{"formula": "hydroxylated monoclinic HfO2(-111) surface (2.3 terminal OH/nm², 2.3 bridging OH/nm²)", "case": "C atom (in C12H30N4W; bonded to 3 H and C; 2.4 Å above the adsorbate-free surface's top heavy atom; one of 3 alike) of reacted W(NtBu)2(NMe2)2 (turned into C12H31N4OW (with OH from the slab, on Hf and O)), at a coverage of 0.57/nm²", "xc": "r²SCAN+rVV10", "remark": "other products may be lower", "bond length C-H [Å]": 1.09, "bond length C-C [Å]": 1.54}
{"formula": "AlN(0001) slab with three F adatoms per four first-layer Al atoms", "case": "C atom (bonded to 3 H and Al, and to Al of the surface; one of 2 alike) of intact adsorbed AlMe3, at a coverage of 1.00/nm²", "xc": "r²SCAN+rVV10", "remark": "the slab has an unscreened polarization field; a bond of the surface opens", "bond length C-H [Å]": 1.10, "bond length C-Al [Å]": 2.03, "bond length C-Al (to the surface) [Å]": 2.08, "height above the adsorbate-free surface's top heavy atom [Å]": 0.4}